[DFT (PBE)] YFeNi4N8 (F-43m, #216): D(E) averaged from about 0.4 eV below to about 0.4 eV above EF = 0.418 states/eV per atom
[GFN1-xTB (tight binding)] NbWMo2S8 (P3m1, #156), +2.25% isotropic strain within the (0001) plane (remark: doubtful: the average over energy may be far from the value at the Fermi level itself, and can even change the other way): D(E) averaged from about 0.4 eV below to about 0.4 eV above EF = 0.247 states/eV per atom
[DFT-LDA] AgSe (Fm-3m, #225): D(E) averaged from about 0.4 eV below to about 0.4 eV above EF = 0.473 states/eV per atom
[DFT (PBEsol)] Co2NiPt2CuAl6 (Pmm2, #25), +1.6% uniaxial strain parallel to [001]: D(E) averaged from about 0.4 eV below to about 0.4 eV above EF = 0.401 states/eV per atom, energy relative to the unstrained structure = 1.938 meV/atom, uniaxial stress σ (positive in tension) = 3.071 GPa
[DFT-LDA] PbTiCSn (P3m1, #156): D(E) averaged from about 0.4 eV below to about 0.4 eV above EF = 0.516 states/eV per atom
[DFT-LDA] Ta2W2Se7Te (P3m1, #156): D(E) averaged from about 0.4 eV below to about 0.4 eV above EF = 0.375 states/eV per atom
[DFT-LDA] pyrite iridium oxide: D(E) averaged from about 0.4 eV below to about 0.4 eV above EF = 0.621 states/eV per atom
[WC] TaCu5 (R-3c): D(E) averaged from about 0.4 eV below to about 0.4 eV above EF = 0.496 states/eV per atom
[DFT (PBEsol)] Ga5BN4P2 (P3m1, #156): D(E) averaged from about 0.4 eV below to about 0.4 eV above EF = 0.066 states/eV per atom
[r²SCAN+rVV10] TaReSn2S8 (Pmm2, #25): D(E) averaged from about 0.4 eV below to about 0.4 eV above EF = 0.264 states/eV per atom
[DFT (PBEsol)] CaCd2 (P6/mmm, #191): D(E) averaged from about 0.4 eV below to about 0.4 eV above EF = 0.568 states/eV per atom, highest phonon frequency at q = 0 for the cell used in the calculation = 193.7 cm-1
[DFT-LDA] RhIr5Al6 (P4/mmm, #123), at the lattice parameters of RhCo5Al6: D(E) averaged from about 0.4 eV below to about 0.4 eV above EF = 0.174 states/eV per atom
[PW91] Pb6O (P-31c, #163), ε_biax = -3% in the (0001) plane, all other strains zero: D(E) averaged from about 0.4 eV below to about 0.4 eV above EF = 0.431 states/eV per atom
[DFT-LDA] InB3N4 (C2/m, #12): D(E) averaged from about 0.4 eV below to about 0.4 eV above EF = 0.119 states/eV per atom
[DFT (PBE)] Ba2Ti2Co2As4O (I4/mmm, #139), +2.4% isotropic strain within the (001) plane: D(E) averaged from about 0.4 eV below to about 0.4 eV above EF = 0.691 states/eV per atom, spin polarization near the Fermi level = 3.76 %, highest spin magnetic moment among all atomic sites = 0.659 Bohr magnetons, energy relative to the unstrained structure = 10.96 meV/atom, average in-plane normal stress (+ tensile, − compressive) = 3.677 GPa
[r2SCAN meta-GGA] CrGa4 (C2/m, #12), +2% isotropic strain within the (001) plane: D(E) averaged from about 0.4 eV below to about 0.4 eV above EF = 0.426 states/eV per atom, highest spin magnetic moment among all atomic sites = 3.505 Bohr magnetons
[DFT (PBEsol)] NbZrO4 (Pc): D(E) averaged from about 0.4 eV below to about 0.4 eV above EF = 0.436 states/eV per atom
[PW91] CsK2 (P63/mmc, #194): D(E) averaged from about 0.4 eV below to about 0.4 eV above EF = 0.686 states/eV per atom
[GFN1-xTB (tight binding)] TaNbW2S4Se4 (P-6m2, #187): D(E) averaged from about 0.4 eV below to about 0.4 eV above EF = 0.546 states/eV per atom
[r²SCAN+rVV10] Pt7FeNi8 (Fmmm, #69), at the lattice parameters of Mn7FeNi8: D(E) averaged from about 0.4 eV below to about 0.4 eV above EF = 0.945 states/eV per atom, spin polarization near the Fermi level = -57.71 %, highest spin magnetic moment among all atomic sites = 3.169 Bohr magnetons
[DFT (PBE)] Nb2W2S5TeSe2 (Pm, #6): D(E) averaged from about 0.4 eV below to about 0.4 eV above EF = 0.339 states/eV per atom
[r2SCAN meta-GGA] Ta2NbCN2 (Cm, #8), Cm-ordered, unlike-pair fraction 67%: D(E) averaged from about 0.4 eV below to about 0.4 eV above EF = 0.220 states/eV per atom
[vdW-DF-cx] D03 Fe3Ga (Fm-3m, #225), ferromagnetic (110) sheets with alternating magnetization: D(E) averaged from about 0.4 eV below to about 0.4 eV above EF = 1.126 states/eV per atom, highest spin magnetic moment among all atomic sites = 2.151 Bohr magnetons; vs experiment: Fe3Ga (Fm-3m): ordered moment 2.18 μB (for Fe, 298 K, site D)
[DFT-LDA] NbRuN2 (P-6, #174): D(E) averaged from about 0.4 eV below to about 0.4 eV above EF = 0.638 states/eV per atom
[PBE+D3(BJ)] Re4S5SeTe2 (P3m1, #156), P = 2 GPa: D(E) averaged from about 0.4 eV below to about 0.4 eV above EF = 0.670 states/eV per atom
[DFT (PBEsol)] Fe3Co2Ni7 (Amm2), +2% uniaxial strain along [001]: D(E) averaged from about 0.4 eV below to about 0.4 eV above EF = 0.831 states/eV per atom, spin polarization near the Fermi level = -50.79 %, highest spin magnetic moment among all atomic sites = 2.757 Bohr magnetons, energy relative to the unstrained structure = 3.383 meV/atom, uniaxial stress σ (positive in tension) = 5.192 GPa
[DFT (PBE)] Fe5NiO8 (R-3m, #166), +0.75% isotropic strain within the (10-10) plane (remark: not the ground state; doubtful: the run may have ended in a false, metastable or unconverged electronic or spin state): D(E) averaged from about 0.4 eV below to about 0.4 eV above EF = 0.722 states/eV per atom, spin polarization near the Fermi level = -93.22 %, highest spin magnetic moment among all atomic sites = 3.493 Bohr magnetons, energy relative to the unstrained structure = 3.566 meV/atom, average in-plane normal stress (+ tensile, − compressive) = 2.133 GPa
[DFT-LDA] YTaFe4 (P-6m2, #187), FM: D(E) averaged from about 0.4 eV below to about 0.4 eV above EF = 1.167 states/eV per atom, spin polarization near the Fermi level = -11.12 %, highest spin magnetic moment among all atomic sites = 1.684 Bohr magnetons
[DFT (PBE)] Si6CGe5 (P3m1, #156), P = 2 GPa: D(E) averaged from about 0.4 eV below to about 0.4 eV above EF = 0.082 states/eV per atom
[TPSS] Ti3VO8 (Cmmm), +2.4% biaxial strain in the (001) plane (remark: doubtful): D(E) averaged from about 0.4 eV below to about 0.4 eV above EF = 0.263 states/eV per atom, spin polarization near the Fermi level = 90.97 %
[WC] ZrFe4Al8 (I4/mmm, #139), FM: D(E) averaged from about 0.4 eV below to about 0.4 eV above EF = 0.546 states/eV per atom, spin polarization near the Fermi level = -17.66 %, highest spin magnetic moment among all atomic sites = 1.281 Bohr magnetons
[DFT (PBEsol)] IrCo (R-3m): D(E) averaged from about 0.4 eV below to about 0.4 eV above EF = 1.224 states/eV per atom, highest spin magnetic moment among all atomic sites = 1.618 Bohr magnetons